DFT results

Compound; Symmetry; System; Method; Remark; Result
heterostructure of Al2O3 on 4H-SiC with (0001) substrate orientation; -; model's 2 C atoms bonded to three Si and one H in the 4H-SiC in a stack; PBEsol on HSE06 geometries; "atoms' shifts narrowly missed their lab check; one small model of the interface"; "mean initial-state C 1s binding-energy shift (relative to the mean line inside the 4H-SiC) -0.10 eV; lowest initial-state C 1s binding-energy shift (relative to the mean line inside the 4H-SiC) -0.19 eV; highest initial-state C 1s binding-energy shift (relative to the mean line inside the 4H-SiC) -0.01 eV"
beryllium–zirconium neutral-atom pair in isolation; -; lowest-energy state found, with respect to the isolated atoms; scalar-relativistic ωB97M-V; not checked against measurements; "E_int at R = 1.4 Å 6.018 eV; E_int at R = 1.5 Å 4.229 eV; E_int at R = 1.6 Å 2.983 eV; E_int at R = 1.8 Å 1.399 eV; E_int at R = 2 Å 0.329 eV; E_int at R = 2.2 Å -0.155 eV"
dissociation of adsorbed CH2CH(C)O into adsorbed CHCH(C)O and H on Mo(111); -; -; optB88-vdW//rev-vdW-DF2; the same calculation in rev-vdW-DF2 missed its lab check; E_a from the adsorbed reactant 0.70 eV
quartz (silicon dioxide); P3221, trigonal; complex formed by a Hf-for-Si substitution and a P-for-Si substitution, defect charge +1, C1 point symmetry; r2SCAN meta-GGA; -; "average P–O bond length over 4 bonds to the defect P 1.530 angstrom; net integrated spin magnetization 0 μB"
a 6-atom Mo cluster on Pt(111); -; lowest flat-lying form; r²SCAN+rVV10; the program warned about an electronic state; "shortest Mo-Mo distance in the cluster 2.21 angstrom; closest contact with a surface Pt atom 2.53 angstrom; q_B(cluster) 2.93 e; net spin magnetisation of the cluster by Hirshfeld partitioning 0.8 μB; metal–support adhesion energy of the whole cluster, with the free cluster held in its adsorbed shape (positive if bound) 17.88 eV"
aqueous-phase complexation reaction As(OH)3 + C6H6O2 ⇌ As(C6H4O2)(OH) + 2 H2O; -; ligand, in any protonation state: catecholate; ωB97M-V/SMD//B3LYP-D4 with 12 explicit outer waters plus a DLPNO-CCSD(T) correction found without them; "not checked against measurements, and ωB97M-V/SMD's mean absolute error on binding constants is 1.8 log units; a structure keeps a stray imaginary mode"; logarithmic equilibrium constant log K at 25 °C 0.1
Sr-substituted Pbca HfO2 (antipolar orthorhombic), Sr/(all cations) = 3.12%, compensating O vacancy site fraction = 1.56%; -; on a (111) polar-phase template at +1% epitaxial strain, in its own energetically favored orientation, one Hf31SrO63 quasirandom configuration; DFT-LDA; not checked against measurements; ΔE vs. polar Pca21 film -11.8 meV per formula unit
dissociation of ZnClI⁻ into ZnCl⁻ and I in the gas phase; -; -; ωB97M-V//ωB97X-D3(BJ); not checked against measurements; dissociation energy D_0 2.26 eV
the reaction CH3NCNCH2* → CH3NCN* + CH2* on Si-terminated CoSi2(111); -; -; rev-vdW-DF2; not checked against measurements; reaction energy relative to isolated adsorbed species, without coadsorbate interactions -0.14 eV
the reaction C6H6* + O* → cyclo[CCHCHCHCHCH]* + OH* on W(110); -; -; r²SCAN+rVV10//rev-vdW-DF2; not checked against measurements; reaction energy relative to isolated adsorbed species, without coadsorbate interactions 1.31 eV
S substituting for Si at the coincidence interface of tetragonal MoSi2(110) with β-Si3N4(0001); -; 1 solute per 0.53 nm², 3:1 surface unit cell match, twist angle 29.9°, Si3N4 strain 3.1% and 2.8%; DFT (PBEsol); "not checked against measurements; an idealized interface, with no sites tried inside the Si3N4"; impurity segregation energy at the most favourable site with respect to a substitutional lattice site in bulk MoSi2 (negative = exothermic) -1.92 eV
the reaction CHC* → C2* + H* on Si-terminated tetragonal MoSi2(112); -; -; harmonic transition-state theory on r²SCAN+rVV10//rev-vdW-DF2; the same calculation in rev-vdW-DF2 missed its lab check on barriers; "200 °C forward rate constant, log10(k/s⁻¹) -9.3; 300 °C forward rate constant, log10(k/s⁻¹) -5.3; 400 °C forward rate constant, log10(k/s⁻¹) -2.5; base-10 logarithm of the per-site reverse rate constant in s⁻¹ at 300 °C and unit coverages 3.1"
low-density a-InGaZnO4 (ρ = 5.53 g/cm³); -; "In atom (bonded to 4 O; 3.91 Å from the defect) at interstitial H (charge -1; as H on metal; nearest metals Zn at 1.7 Å, In at 1.9 Å, Zn at 3.0 Å, Ga at 3.3 Å and Ga at 3.5 Å)"; r2SCAN meta-GGA; "such values missed their lab check, which had only other elements; a learned potential made the glass; usually not the lowest form at this charge"; "quadrupole coupling constant C_Q of ¹¹⁵In -197 MHz; η_Q 0.34"
C_S in free-standing monolayer 1T-HfS2; -; -; HSE06 hybrid DFT; "one charge is never the lowest in HSE06 (negative U); such values missed their lab check"; "double acceptor level (2-/-) above E_v 1.32 eV; double acceptor level (2-/-) below E_c 0.86 eV; ε(-1/-2) − E_vac -5.74 eV"
clean TiN (100) facet; -; "reaction Ru(dmbd)(CO)3 → Ru(dmbd)(CO)2* + CO* (Ru(dmbd)(CO)3 = tricarbonyl(2,3-dimethylbutadiene)ruthenium) at a full inhibitor layer of butanethiol (bound by BuSH → C4H9S* + ½ H2; 5.6 per nm²), 1.78 nm² slab cell, gas phase at 10 Pa"; transition-state theory on optB88-vdW//r²SCAN+rVV10; "not checked against measurements; from a constrained structure, not a true saddle; its electronic state is in doubt; the inhibitors move aside, over an unknown barrier; the reference layer relaxed to a lower form; with estimated vibrations"; log k (base 10, k in s⁻¹) for the surface reaction from the adsorbed state at 250 °C -47.7
sinoite (disilicon dinitride oxide); -; B-for-Si substitution, charge 0, spin 1/2, about C1 symmetry, nucleus: B with 1 O at 1.45 Å and 3 N at 1.56 to 1.70 Å, part of the defect, 1.7 Å from the atom with the most spin; r²SCAN on HSE06 geometries; -; "¹¹B quadrupolar coupling constant C_Q 1.21 MHz; Voronoi spin population of the atom -0.016 electrons"